We ran r2SCAN+rVV10 on InCl3(ads) on a-HfO2, OH site density 6.7 /nm² (0.84 intact molecules per nm²) (remark: one small patch, and a learned potential made the glass) and found that its length of the shortest adsorbate-to-surface Cl-Hf bond is 2.67 Å, its length of the shortest adsorbate-to-surface In-O bond is 2.11 Å, its shortest donor-H-to-acceptor distance in O-H···Cl hydrogen bonds from the surface is 2.08 Å and its largest Δr(In–Cl) upon adsorption is 0.281 Å.